Simulation summary

clean MgO(100) slab, Ti atom (bonded to 4 N, and to O of the surface) of intact adsorbed Ti(NMe2)4, adsorbed at an areal density of 0.71/nm² by HSE06 ΔSCF on r2SCAN+rVV10 geometries (remark: its lab check passed, but had no case like this; its calibration, in a metal, may not carry over; less sure for a transition metal in a compound) => Ti 2p3/2 core-electron binding energy (CEBE) from the adsorbate-free substrate's vacuum level on a scale anchored to one measured line 460.72 eV
clean RuAl(110) slab, Ti atom (bonded to 4 Br, and to Ru of the surface) of intact adsorbed TiBr4, adsorbed at an areal density of 1.00/nm² by PBEsol ΔSCF on r2SCAN+rVV10 geometries (remark: its lab check passed, but had no case like this; partly dissociated, with a bond stretched by over 18%; its calibration, in a metal, may not carry over; at best metastable, as a reacted form is lower; less sure for a transition metal in a compound) => Ti 2p3/2 XPS peak position on a Fermi-referenced binding-energy scale calibrated with one measured line 454.56 eV
bare C54-TiSi2(001), surface Ti atom (bonded to 8 Si, and to Cl of the adsorbate; 0.1 Å above the adsorbate-free surface's top heavy atom; one of 2 alike) beside reacted SiH2Cl2 (split into SiH2 (on Si and Ti) and 2 × Cl (on Ti)), coverage 0.64 per nm² by PBEsol ΔSCF on r2SCAN+rVV10 geometries (remark: its lab check passed, but had no case like this; the thin slab distorts; the surface is metastable, as it has a lower form; its calibration, in a metal, may not carry over; other products may be lower) => Ti 2p3/2 XPS peak position on a Fermi-referenced binding-energy scale calibrated with one measured line 454.17 eV
clean TiN(100) slab, surface Ti atom (bonded to 5 N, and to C of the adsorbate; 0.1 Å below the adsorbate-free surface's top heavy atom) beside intact adsorbed (benzene)(1,3-cyclohexadiene)ruthenium, adsorbed at an areal density of 0.86/nm² by RPBE ΔSCF on r2SCAN+rVV10 geometries (remark: its lab check passed, but had no case like this; partly dissociated, with a bond stretched by over 18%; its calibration, in a metal, may not carry over) => Ti 2p3/2 XPS peak position on a Fermi-referenced binding-energy scale calibrated with one measured line 454.80 eV